Task: estimate the optPBE-vdW result for a neutral interstitial Cu atom (Cuᵢ) in Pb₇Bi₄Se₁₃ in P1̄ (48-atom cell, from the pure elements) (remark: doubtful: it includes the strain energy of another functional's geometry).
Answer: defect formation enthalpy ΔHf 1.06 eV